First-principles data

r2SCAN predicts that the recoil ejection of H from the surface of Si(111) surface capped with one H per outermost atom and then modified by adding HF at an areal density of 0.9 nm⁻² (H bonded to 1 surface Si atom and 0.69 Å lower than the highest atom, initial velocity along the outward normal, 1.15 nm² supercell, T = 0 K) (remark: Bader's method divides the host's own bonds unreliably) has a mean Bader charge of the Si bonded to it (before the kick) of 0.69 e.